crystal & symmetry & method & result \\
\hline
NaHgBi & F$\bar{4}$3m & r2SCAN meta-GGA & ρ 8.25 g/cc; energy above the convex hull of competing phases -13 meV atom⁻¹; cohesive energy 1.56 eV per atom; total DOS at the Fermi energy 0.13 per eV per atom \\
MgRh$_2$Al & Fm$\bar{3}$m & DFT (PBEsol) & minimum eigenvalue of the electron-phonon resistivity tensor ρ$_e$-ph at room temperature 2.90 micro-ohm cm; ratio of the resistivity along the least conductive direction to that along the most conductive 1.00; phonon-limited electrical resistivity at 77 K from the Ziman formula 0.38 micro-ohm cm; phonon-limited TCR at room temperature 0.38 % per K; Drude scattering time τ at room temperature 44.7 fs; PBEsol plasma energy 6.14 eV \\
orthorhombic HgO & - & r2SCAN meta-GGA & optical dielectric constant 5.56; frequency of the softest optical mode at the Brillouin-zone center 36 cm-1; max. Gamma-point phonon frequency (incl. LO/TO splitting) 651 cm-1; lowest polar transverse optical phonon frequency ω$_{TO}$ 63 cm-1; static birefringence 0.93 \\
VCr$_2$C$_2$ & Cmcm & r2SCAN meta-GGA & calculated VBM–CBM gap 0.00 eV \\
Y$_3$In$_5$ & Cmcm & PBEsol, Reuss's bound at 300 K & PBEsol Reuss bulk modulus K$_R$ at room temperature 61.8 GPa \\
InCl & Fm$\bar{3}$m & r²SCAN+rVV10 & magnetization M 0.00 μB/atom \\
BaSiH6 & R-3m & HSE06 hybrid DFT & calculated direct gap E$_g$^dir 4.18 eV \\
LuScN2 & P4/mmm & HSE06 hybrid DFT & magnetization M 0.00 μB/atom \\